Cu (111), bare, reaction Hf(NMe2)4 → C8H23HfN4* + H* (by C-H scission; Hf(NMe2)4 = tetrakis(dimethylamido)hafnium) at a full inhibitor layer of pyrrole (bound by pyrrole → C4H4N* + ½ H2; 4.0 per nm²), less one molecule per cell,, supercell area of 1.48 nm² by r2SCAN+rVV10 -> Bader atomic charge of the C atom taking part in the reaction, at the transition state 0.59 e, Bader atomic charge of the H atom taking part in the reaction, at the transition state -0.23 e
gas-phase EI fragmentation pathway BCl(OH) + e⁻ → B(OH) + Cl⁺ + 2e⁻ by CCSD(T)//ωB97X-D3(BJ) (remark: not checked against measurements) -> thermochemical threshold at 0 K 15.90 eV